PBE predicts that a (101) slab of CaAuAl in Pnma has a surface energy σ of 0.7 J m-2.
r2SCAN predicts that BaCo2Ge2 in I4/mmm has a largest site-resolved magnetic moment of 1.30 Bohr magnetons, a μ0M of 0.00 T, a magnitude of the spin polarization at the Fermi level of 0.0 % and a FM stabilisation energy against the most favourable competing order of -26 meV per magnetic atom.
band alignment in G0W0 (on r²SCAN's bands) gives the (001) surface of TlInCl6 in C2 a quasiparticle ionisation energy (IE) from G_0W_0 of 9.72 eV and a one-shot GW electron affinity at the most stable facet of 5.15 eV.
r2SCAN gives WMnB in Pnma a magnetic moment per atom of 0.6 μB per atom.
VASP (PBEsol with hybrid band edges) predicts that GaAs, doped with 10^20.4 cm⁻³ Be, grown at 900 °C with anion share 0.5 (remark: in holes, at the solubility limit) has a common logarithm of the doping limit per cubic centimetre of 20.10.
r²SCAN+rVV10 gives a (110) slab of LiSc2Ru in Fm-3m a vacuum work function of 3.8 eV.
r2SCAN gives Ru2PtSiP in P3m1 an E_form of -0.6 eV/atom.
r2SCAN gives ErNi2Sn in P6_3/mmc (remark: 4f moments left out) a magnetic moment per atom of 0.0 μB per atom.
BEEF-vdW gives LiBa2P in P6_3/mmc a density of 3.52 g/cm^3 and an electronic density of states at the Fermi level N(EF) of 0.73 per eV per atom.
r²SCAN+rVV10, against HSE06's band edges gives the point defect H_i in Cs3Sb2I9 in P-3m1 a donor ionisation energy (EC − ED) of 0.92 eV, an acceptor level of interstitial hydrogen above the valence-band maximum of 0.92 eV and a deepest defect level measured from the nearest band edge of 0.92 eV.
rev-vdW-DF2 predicts that Y2PBr2 in R-3m has an E_form of -1.9 eV/atom.
Our DFT code (r²SCAN) predicts that CuGaO2:Mg ([Mg] = 10^20.6 cm⁻³, growth temperature 520 °C, anion share 0.7, Cu share 1) has an acceptor level measured from the valence-band edge of 0.452 eV.
r²SCAN+rVV10 gives a (310) slab of RaBeSe2 in C2/m (remark: perhaps lowered by a distortion) a surface energy σ of 0.4 J m-2.
r²SCAN+rVV10 gives LaBSe3 in P2_1/c a calculated minimum direct band gap of 1.90 eV.
G₀W₀@r²SCAN gives TiO2(B) a calculated electronic energy gap Eg in the G0W0 approximation of 4.57 eV. In experiments on it, the band gap is 3.0 eV (TiO2 (B), n-type).
PBE predicts that Cs2Ba5Au11Sn2 in R-3m has an E_form of -0.6 eV/atom.
r²SCAN+rVV10 gives CaHfS3 in Pnma a density of 4.84 g/cm^3, an E_compound − E_competing phases of 19 meV per atom and an atomisation energy per atom of 5.69 eV/atom.
r2SCAN predicts that Li5AgO3 in P2_1/m has a calculated bandgap energy of 2.9 eV.
Our DFT code (PBEsol) gives Si: silicon with 1 O and 1 H added, and 1 Si removed, in charge state −1, structure 099352 an E_rel (start = 0) of -0.98 eV.
r2SCAN gives Cu2ThN2 in P-3m1 an E_form of -0.5 eV/atom.
r2SCAN predicts that FeCoAlSi in F-43m has an E_form of -0.4 eV/atom.
PBE predicts that LaTe in Pm-3m has an E_form of -1.5 eV/atom. Measurements on LaTe (Fm-3m) find a formation enthalpy of -279.2 kJ/mol (298 K, Knudsen effusion mass spectrometry).
r2SCAN predicts that TiMoGeC in P3m1 has a volume per atom of 13 Å3/atom.
r2SCAN predicts that KLiY2O4 in R-3m has a magnetic moment per atom of 0.0 μB per atom.